Calculated properties

Crystal  Space group  System  Functional  Remark  Result
Sc3Ir2Cu  P-3m1  -  r2SCAN  -  mean surface energy of the equilibrium shape 1.71 J/m²; flatness of the equilibrium shape 1.024; elongation of the equilibrium shape 1; sphericity of the equilibrium shape 0.96; formation energy of a 5 nm particle -0.653 eV per atom
Cd4MnTe5  I-4  face: (1 3 1)  r2SCAN+rVV10  -  mean surface energy of the equilibrium shape 0.40 J/m²; share of the equilibrium shape on its main form of face 64 %; flatness of the equilibrium shape 1; elongation of the equilibrium shape 1.03; sphericity of the equilibrium shape 0.914; formation energy of a 5 nm particle -0.407 eV per atom
Li3Y2Rh4  P-3m1  -  r2SCAN  with most of the surface rearranged  mean surface energy of the equilibrium shape 1.176 J/m²; share of the equilibrium shape on its main form of face 23 %; flatness of the equilibrium shape 1.18; elongation of the equilibrium shape 1; sphericity of the equilibrium shape 0.96; formation energy of a 5 nm particle -0.241 eV per atom
Ca2Al3Ge  Cm  -  r2SCAN  -  mean surface energy of the equilibrium shape 0.752 J/m²; share of the equilibrium shape on its main form of face 23 %; flatness of the equilibrium shape 1.22; elongation of the equilibrium shape 1.06; sphericity of the equilibrium shape 0.93; formation energy of a 5 nm particle -0.251 eV per atom
ScHf4N6  C2/m  -  r2SCAN  -  mean surface energy of the equilibrium shape 1.46 J/m²; share of the equilibrium shape on its main form of face 62 %; flatness of the equilibrium shape 1.041; elongation of the equilibrium shape 1.02; sphericity of the equilibrium shape 0.83; formation energy of a 5 nm particle -1.771 eV per atom
Fe6CoGe  R-3m  -  r2SCAN  -  mean surface energy of the equilibrium shape 2.30 J/m²; flatness of the equilibrium shape 1.01; formation energy of a 5 nm particle 0.132 eV per atom
YCu4Zn2  I4/mmm  -  PBEsol  -  mean surface energy of the equilibrium shape 1.517 J/m²; share of the equilibrium shape on its main form of face 29 %; flatness of the equilibrium shape 1; elongation of the equilibrium shape 1; sphericity of the equilibrium shape 0.97; formation energy of a 5 nm particle -0.067 eV per atom
Ta5Mo2  I4/mmm  -  r2SCAN  -  mean surface energy of the equilibrium shape 2.80 J/m²; flatness of the equilibrium shape 1; elongation of the equilibrium shape 1; sphericity of the equilibrium shape 0.95; formation energy of a 5 nm particle 0.255 eV per atom
YMnSi  P4/nmm  face: (0 0 1)  r2SCAN+rVV10  -  mean surface energy of the equilibrium shape 1.60 J/m²; share of the equilibrium shape on its main form of face 31 %; flatness of the equilibrium shape 1.35; elongation of the equilibrium shape 1; sphericity of the equilibrium shape 0.93; formation energy of a 5 nm particle -0.441 eV per atom
MgZnTe2  P-4m2  face: (0 0 1)  r2SCAN  -  mean surface energy of the equilibrium shape 0.34 J/m²; share of the equilibrium shape on its main form of face 62 %; flatness of the equilibrium shape 1.04; elongation of the equilibrium shape 1; sphericity of the equilibrium shape 0.91; formation energy of a 5 nm particle -0.708 eV per atom
Al4SbAs3  P-43m  -  PBEsol  -  mean surface energy of the equilibrium shape 0.73 J/m²; share of the equilibrium shape on its main form of face 98 %; flatness of the equilibrium shape 1; elongation of the equilibrium shape 1; sphericity of the equilibrium shape 0.91; formation energy of a 5 nm particle -0.186 eV per atom
Zr3GeN  Cmcm  -  r2SCAN  -  mean surface energy of the equilibrium shape 1.88 J/m²; share of the equilibrium shape on its main form of face 44 %; flatness of the equilibrium shape 1.01; elongation of the equilibrium shape 1.19; sphericity of the equilibrium shape 0.93; formation energy of a 5 nm particle -1.047 eV per atom
Sc2Hf3N4  Immm  -  r2SCAN  -  mean surface energy of the equilibrium shape 1.608 J/m²; share of the equilibrium shape on its main form of face 66 %; flatness of the equilibrium shape 1.01; elongation of the equilibrium shape 1.03; sphericity of the equilibrium shape 0.82; formation energy of a 5 nm particle -1.650 eV per atom
InIrO4  P2/c  -  r2SCAN  -  mean surface energy of the equilibrium shape 1.149 J/m²; share of the equilibrium shape on its main form of face 31 %; flatness of the equilibrium shape 1.19; elongation of the equilibrium shape 1.26; sphericity of the equilibrium shape 0.91; formation energy of a 5 nm particle -1.056 eV per atom
CaRhSi3  I4mm  -  PBEsol  -  mean surface energy of the equilibrium shape 1.26 J/m²; share of the equilibrium shape on its main form of face 33.1 %; flatness of the equilibrium shape 1; elongation of the equilibrium shape 1.16; sphericity of the equilibrium shape 0.96; formation energy of a 5 nm particle -0.520 eV per atom
HfZr2N3  Immm  -  r2SCAN  -  mean surface energy of the equilibrium shape 1.60 J/m²; share of the equilibrium shape on its main form of face 66.2 %; flatness of the equilibrium shape 1; elongation of the equilibrium shape 1; sphericity of the equilibrium shape 0.81; formation energy of a 5 nm particle -1.747 eV per atom
YMg3Ni  Cmcm  -  r2SCAN+rVV10  -  mean surface energy of the equilibrium shape 1.056 J/m²; share of the equilibrium shape on its main form of face 37 %; flatness of the equilibrium shape 1.04; elongation of the equilibrium shape 1.01; sphericity of the equilibrium shape 0.94; formation energy of a 5 nm particle 0.017 eV per atom
Ga4SnO7  Pmn21  -  r2SCAN  with most of the surface rearranged  mean surface energy of the equilibrium shape 0.86 J/m²
V5Mn4Os  P4/mmm  -  PBEsol  -  mean surface energy of the equilibrium shape 3.45 J/m²; flatness of the equilibrium shape 1; elongation of the equilibrium shape 1.01; sphericity of the equilibrium shape 0.96; formation energy of a 5 nm particle 0.036 eV per atom
Ba3Hf2O7  I4/mmm  -  r2SCAN  -  mean surface energy of the equilibrium shape 0.89 J/m²; share of the equilibrium shape on its main form of face 47 %; flatness of the equilibrium shape 1.787; elongation of the equilibrium shape 1; sphericity of the equilibrium shape 0.85; formation energy of a 5 nm particle -3.397 eV per atom
Fe3GaSi2  P4/mmm  -  r2SCAN  -  mean surface energy of the equilibrium shape 2.18 J/m²; share of the equilibrium shape on its main form of face 57 %; flatness of the equilibrium shape 1.026; elongation of the equilibrium shape 1; sphericity of the equilibrium shape 0.92; formation energy of a 5 nm particle 0.044 eV per atom
Na3Mg2In3  R-3m  -  r2SCAN+rVV10  -  mean surface energy of the equilibrium shape 0.49 J/m²; share of the equilibrium shape on its main form of face 30 %; flatness of the equilibrium shape 1.352; elongation of the equilibrium shape 1; sphericity of the equilibrium shape 0.93; formation energy of a 5 nm particle -0.041 eV per atom
Zr2Cu2Ga3  I4/mmm  -  r2SCAN  -  mean surface energy of the equilibrium shape 1.174 J/m²; share of the equilibrium shape on its main form of face 25 %; flatness of the equilibrium shape 1.18; elongation of the equilibrium shape 1; sphericity of the equilibrium shape 0.92; formation energy of a 5 nm particle -0.072 eV per atom
Sc2ZnN  Cmcm  -  PBEsol  -  mean surface energy of the equilibrium shape 1.51 J/m²; share of the equilibrium shape on its main form of face 45 %; flatness of the equilibrium shape 1; elongation of the equilibrium shape 1.09; sphericity of the equilibrium shape 0.90; formation energy of a 5 nm particle -1.025 eV per atom